[rev-vdW-DF2] MoNbSe4 [P-6m2], under biaxial strain of -3.6% in the (0001) plane, other dimensions fixed: near-Fermi-level density of states (DOS, window half-width ≈ 0.2 eV) = 0.537 states/eV per atom, strain energy Es = 37.98 meV atom⁻¹, mean in-plane stress σ∥ (positive = tensile) = -8.373 GPa
[LDA] Al2AgCo [P4/mmm], under biaxial strain of -3.6% in the (001) plane, other dimensions fixed: near-Fermi-level density of states (DOS, window half-width ≈ 0.2 eV) = 0.514 states/eV per atom, largest local spin magnetic moment μ_spin = 0.000 μB, strain energy Es = 39.70 meV atom⁻¹, mean in-plane stress σ∥ (positive = tensile) = -14.93 GPa
[GGA-PBE] TiTaC2 [R-3m]: near-Fermi-level density of states (DOS, window half-width ≈ 0.2 eV) = 0.295 states/eV per atom, Fermi-surface average of vF = 6.818 10⁵ m/s
[LDA] Ir3Ti3GeSi2 [P-62m], lattice fixed to that of Ti3Co3GeSi2: near-Fermi-level density of states (DOS, window half-width ≈ 0.2 eV) = 0.551 states/eV per atom
[GGA-PBE] ordered W0.5Mo0.5N [P-3m1], under biaxial strain of +3% in the (0001) plane, other dimensions fixed: near-Fermi-level density of states (DOS, window half-width ≈ 0.2 eV) = 0.477 states/eV per atom, Fermi-surface average of vF = 6.717 10⁵ m/s, mean in-plane stress σ∥ (positive = tensile) = 20.65 GPa
[PW91] TiReS2Se2 [P3m1]: near-Fermi-level density of states (DOS, window half-width ≈ 0.2 eV) = 0.726 states/eV per atom, near-EF spin polarization = 51.64 %, largest local spin magnetic moment μ_spin = 0.612 μB
[rSCAN] SnKO3 [P4mm], [100]–[001] shear strain: +5.4%: near-Fermi-level density of states (DOS, window half-width ≈ 0.2 eV) = 0.974 states/eV per atom
[PBE+D3(BJ)] VSSe [P-6m2], under biaxial strain of +2% in the (0001) plane, other dimensions fixed: near-Fermi-level density of states (DOS, window half-width ≈ 0.2 eV) = 0.438 states/eV per atom, near-EF spin polarization = -39.38 %, largest local spin magnetic moment μ_spin = 0.840 μB, strain energy Es = 7.991 meV atom⁻¹, mean in-plane stress σ∥ (positive = tensile) = 3.799 GPa
[GGA-PBEsol] TiZrHfN3 [I4mm], ε_biax = +0.75% in the (100) plane: near-Fermi-level density of states (DOS, window half-width ≈ 0.2 eV) = 0.351 states/eV per atom, strain energy Es = 1.902 meV atom⁻¹, mean in-plane stress σ∥ (positive = tensile) = 3.830 GPa
[LDA] TiYO3 [Pm-3m]: near-Fermi-level density of states (DOS, window half-width ≈ 0.2 eV) = 0.343 states/eV per atom, Hill-averaged shear modulus GH = 72.54 GPa, VRH-averaged elastic modulus E = 196.6 GPa, c11 = 421.0 GPa, c12 = 128.0 GPa, c44 = 43.42 GPa
[GGA-PBEsol] Ti3SeS2 [P-6m2], +1% uniaxial strain along [0001], other dimensions held (remark: doubtful): near-Fermi-level density of states (DOS, window half-width ≈ 0.2 eV) = 0.222 states/eV per atom
[WC] HfZrBi2Br2, sheet: near-Fermi-level density of states (DOS, window half-width ≈ 0.2 eV) = 0.511 states/eV per atom